DFT results

Calculations on a near-interfacial C DB (three back bonds to Si) with added Br in a stack of SiO2 on {0001}-oriented 4H-SiC (1.0 Å deep in 4H-SiC, interface 2, C-face (000-1) 4H-SiC/SiO2) with r²SCAN (remark: one site in one model; the site was built around H, so may be tight; a lower structure may be missing; not checked against measurements) yield a binding energy with respect to atomic Br (positive = exothermic binding), q = 0 → 0 of 0.64 eV, a Br binding energy EB w.r.t. the free atom in the p-type limit (EF at the VBM of 4H-SiC, positive means bound) of 0.64 eV, a binding energy with respect to free atomic bromine for a mid-gap Fermi level in 4H-SiC (positive means favourable) of 0.64 eV and a binding energy with respect to free atomic bromine for a Fermi level at the 4H-SiC conduction-band edge (positive means favourable) of -0.60 eV.
With HSE06, we obtain for an As dangling bond backed by one each of Al, Ga and In, with an Br atom added, near the interface of Al2O3 on As-terminated In0.5Ga0.5As(001) (in the In0.5Ga0.5As layer, 0.8 Å from its lower arsenic-terminated (001) boundary with Al2O3 (interface 2)) (remark: one site in one model; the site was built around H, so may be tight; a lower structure may be missing; the passivant doesn't stay bonded at the defect; the defect moves or rebonds away from this site; not checked against measurements) a binding energy with respect to atomic Br (positive = exothermic binding), q = -1 → -1 of 2.61 eV and a binding energy relative to an isolated Br atom with the Fermi level at the conduction band minimum of In0.5Ga0.5As (positive = bound) of 2.61 eV.
Calculations on a Si dangling bond (backed by three Si, a centre of the Pb family) with added Br near the interface of SiO2/Si(001) interface (model 3) (0.9 Å from interface 1 on the Si side) with HSE06 (remark: one site in one model; the site was built around H, so may be tight; a lower structure may be missing; not checked against measurements) yield a binding energy with respect to atomic Br (positive = exothermic binding), q = 0 → 0 of 3.13 eV, a binding energy relative to an isolated Br atom with the Fermi level at the Si valence band maximum (positive = bound) of 3.13 eV, a binding energy relative to an isolated Br atom with the Fermi level at Si midgap (positive = bound) of 3.13 eV and an Eb vs. free Br atom (EF = EC of Si, positive if bound) of 2.85 eV.